{"compound": "rutile tin dioxide", "space_group": "P4₂/mnm", "system": "V_O-Al_Sn, charge +2, spin 1/2, about Cs symmetry, nucleus: Sn with 6 O at 2.02 to 2.24 Å, 2.24 Å from the atom with the most spin", "method": "HSE06", "remark": "the isotropic part lacks core polarization", "a_iso(¹¹⁹Sn) [MHz]": 98.5, "¹¹⁹Sn dipolar hyperfine coupling T (A∥ = a_iso + 2T) [MHz]": 5.91}